{"formula": "OH-terminated amorphous SiO2 (4.1 OH nm⁻²)", "case": "reaction O-H* + RuCp2 → O-Ru(C5H5)* + CpH (RuCp2 = bis(cyclopentadienyl)ruthenium) at a full inhibitor layer of butylphosphonic acid (bound by BuPO3H2 + OH* → PC4H10O3* + H2O; 3.4 per nm²), at a gas pressure of 10 Pa, in a 1.45 nm² simulation cell", "xc": "transition-state theory on r2SCAN+rVV10", "remark": "not checked against measurements; a structure isn't fully relaxed; from a constrained structure, not a true saddle; one patch of a glass that a learned potential made; the final products' energy is unknown; the slab has a lower form; with estimated vibrations", "lg(r_net / s⁻¹) per site, competing pathways excluded, T = 150 °C": -73.8, "lg(r_net / s⁻¹) per site, competing pathways excluded, T = 250 °C": -59.9, "lg(r_net / s⁻¹) per site, competing pathways excluded, T = 350 °C": -50.4}
{"formula": "clean (111) surface of copper", "case": "reaction Hf(NEtMe)4 → C12H31HfN4* + H* (by C-H scission; Hf(NEtMe)4 = tetrakis(ethylmethylamido)hafnium) at a full inhibitor layer of ethanol (bound by EtOH → C2H5O* + ½ H2; 4.7 per nm²), at a gas pressure of 10 Pa, in a 1.48 nm² simulation cell", "xc": "transition-state theory on rev-vdW-DF2//r2SCAN+rVV10", "remark": "not checked against measurements; an unconfirmed saddle; assumes that the H is carried off; the inhibitors move aside, over an unknown barrier; with estimated vibrations", "lg(r_net / s⁻¹) per site, competing pathways excluded, T = 150 °C": -16.9, "lg(r_net / s⁻¹) per site, competing pathways excluded, T = 250 °C": -14.5, "lg(r_net / s⁻¹) per site, competing pathways excluded, T = 350 °C": -12.8}
{"formula": "Cu2O(100) with 5.6 bridging OH per nm² (a model of copper's native oxide)", "case": "reaction O-H* + Ru(EtCp)2 → O-Ru(EtCp)* + EtCpH (Ru(EtCp)2 = bis(ethylcyclopentadienyl)ruthenium), 1.43 nm² cell, gas at 10 Pa", "xc": "transition-state theory on HSE06-D3(BJ)//r2SCAN+rVV10", "remark": "r2SCAN+rVV10 missed its lab check on sticking probabilities; with estimated vibrations", "lg(r_net / s⁻¹) per site, competing pathways excluded, T = 150 °C": -18.9, "lg(r_net / s⁻¹) per site, competing pathways excluded, T = 250 °C": -14.7, "lg(r_net / s⁻¹) per site, competing pathways excluded, T = 350 °C": -12.1, "lg(r_net / s⁻¹) per site, competing pathways excluded, T = 450 °C": -10.3}
{"formula": "OH-terminated wz-CoO(0001), 5.7 bridge-bonded OH per nm², a model for cobalt's native oxide", "case": "reaction [C5H7O2]* + MoCl5 → Cl* + [C5H7O2]MoCl4* at a full inhibitor layer of acetylacetone (enol) (bound by Hacac + OH* → C5H7O2* + H2O; 2.8 per nm²), at a gas pressure of 10 Pa, in a 1.40 nm² simulation cell", "xc": "transition-state theory on r2SCAN+rVV10", "remark": "not checked against measurements; from a constrained structure, not a true saddle; its electronic state is in doubt; the product can fall back, so it assumes a further step that takes 1 s; with estimated vibrations", "lg(r_net / s⁻¹) per site, competing pathways excluded, T = 250 °C": -12.4, "lg(r_net / s⁻¹) per site, competing pathways excluded, T = 400 °C": -9.6, "lg(r_net / s⁻¹) per site, competing pathways excluded, T = 550 °C": -7.8}